Simulation summary

| compound | space group | case | lab value | theory | remark | result |
|---|---|---|---|---|---|---|
| wurtzite ZnS | P63mc | B substituting for Zn, 1 in 18 | undoped ZnS (2H, P63mc): band gap = 3.91 eV (2 K, gap at Gamma) | r²SCAN+rVV10 | - | calculated maximum gap around the Fermi energy 2.658 eV; calculated E_LUMO − E_HOMO 0.000 eV |
| rutile SnO2 | P42/mnm | Au substituting for Sn, 12.5% Au | SnO2 (P42/mnm): band gap = 3.6 eV (n-type) | hybrid DFT (HSE06) | doubtful: a missing or small moment may come from starting with too little spin, or none | calculated maximum gap around the Fermi energy 1.430 eV; calculated E_LUMO − E_HOMO 0.000 eV; net spin magnetization integrated over the cell 0.000 μ_B; highest spin magnetic moment among all atomic sites 0.000 μ_B |